2H-aluminum nitride, (10-10)-oriented surface, thickness t = 16.2 Å; PBEsol; surface energy 2.31 J/m2